Simulation summary

Ga1 Ru1 Sr1 (P4/nmm, no. 129), (101)-oriented surface, 3.8 Å thin film
functional: PBEsol
specific surface energy: 1.1 J/m^2

Cu1 Se3 Tl1 Zr1 (Cmcm, no. 63), (110)-oriented surface, 11.0 Å thin film
functional: HSE06
specific surface energy: 0.4 J/m^2

Ag1 In1 (P21/m, no. 11), (100)-oriented surface, 9.7 Å thin film
functional: PET-OMAD-S (machine-learned potential)
specific surface energy: 0.6 J/m^2

Mn1 Rh3 Zr4 (P4/mmm, no. 123), (110)-oriented surface, 6.8 Å thin film
functional: MACE-MPA-0 (machine-learned potential)
specific surface energy: 1.6 J/m^2

CdTe (Pbca), (010) surface, 4.6 Å film
functional: HSE06
specific surface energy: 0.1 J/m^2

Mg2 S1 Te1 (R3m, no. 160), (11-20)-oriented surface, 6.4 Å thin film
functional: WC
remark: doubtful: it includes the strain energy of another functional's geometry
specific surface energy: 0.5 J/m^2

Ca2 H6 Ru1 (Fm-3m, no. 225), (111)-oriented surface, 12.3 Å thin film
functional: HSE12s
remark: doubtful: it includes the strain energy of another functional's geometry
specific surface energy: 0.6 J/m^2

Pd4Au5 (I4/mmm), (110) surface, 12.0 Å film
functional: HISS
remark: doubtful: it includes the strain energy of another functional's geometry
specific surface energy: 1.2 J/m^2

Co2 Ni8 Pt1 (C2/m, no. 12), (001)-oriented surface, 5.4 Å thin film
functional: PBEsol+SOC
remark: doubtful: it includes the strain energy of another functional's geometry
specific surface energy: 2.9 J/m^2

As2 Ga4 N1 P1 (I-42m, no. 121), (100)-oriented surface, 13.3 Å thin film
functional: r2SCAN+D3(BJ)
specific surface energy: 1.5 J/m^2

Ga1 K1 Po2 (I4/mcm, no. 140), (100)-oriented surface, 8.7 Å thin film
functional: optB88-vdW
remark: doubtful: it includes the strain energy of another functional's geometry
specific surface energy: 0.3 J/m^2

V2S3 (R-3c), (11-20) surface, 8.4 Å film
functional: HSE06
remark: doubtful: it includes the strain energy of another functional's geometry
specific surface energy: -0.8 J/m^2